DFT (r2SCAN) run on CaCu12 in C2/m, neutral Cu vacancy (site 1 of 3), 26-atom cell finished: average outward movement of the atoms coordinating the defect site = -0.042 Å, largest displacement magnitude among host-lattice atoms = 0.114 Å
hybrid DFT (HSE06) run on tetragonal TiPd2Zn in I4/mmm finished: bulk modulus K = 168 GPa
DFT (r2SCAN) run on Ce5Fe2B6 in R-3m (remark: doubtful: this method may have relaxed the cell to another structure than the given one) finished: unit cell dimension c = 20.91 Å
LMBJ run on trigonal PbBAsO5 in P3_1, B_i^{0} center, cell size N_atoms = 24 (remark: doubtful) finished: computed largest spacing between adjacent energy levels near the Fermi level = 2.201 eV
hybrid DFT (HSE06) run on triclinic Pd5Au4Ag2(100) slab in P-1, thickness t = 9.5 Å (remark: doubtful: it includes the strain energy of another functional's geometry) finished: surface formation energy = 1.41 J m⁻²
GFN1-xTB (tight binding) run on orthorhombic Si3Ge2C in Cmc2_1 finished: speed of sound (shear waves, polycrystal) = 3.895 km s⁻¹, Debye temperature from elastic constants = 492.3 K
hybrid DFT (HSE06) run on trigonal RbHgTlCl6 in P312, Tl_i^{0} center, 27-atom supercell, referenced to the pure elements (remark: doubtful: it includes the strain energy of another functional's geometry) finished: E_form = 0.07 eV
optPBE-vdW run on MnAl4, (110) thin film, t_film ≈ 9 Å, surface ∥ parent {210}_cubic, outermost Al → Ga finished: magnetic moment = 0.35 μB per atom
hybrid DFT (HSE06) run on tetragonal TaNb4Si3(100) slab in I4/mcm, thickness t = 10.0 Å finished: computed Eg = 0.00 eV
DFT (r2SCAN) run on tetragonal TaMo6(100) slab in I4/mmm, thickness t = 4.7 Å finished: vacuum work function = 3.74 eV
hybrid DFT (HSE06) run on tetragonal Sr2PdCu3Sn4 in P-4m2, V_Cu^{0} center (4-fold site), cell size N_atoms = 30 finished: DOS within ~0.4 eV of EF = 0.382 states/eV per atom
DFT (PBEsol) run on AuCu I, Mo_Cu center, on 1 of 16 sublattice sites finished: DOS within ~0.4 eV of EF = 0.402 states/eV per atom